formula, symmetry, functional, lowest optical phonon at the zone centre (negative if imaginary) [cm⁻¹]
zirconium titanium selenide (ZrTiSe4), "P2/m, no. 10", rVV10, -73.34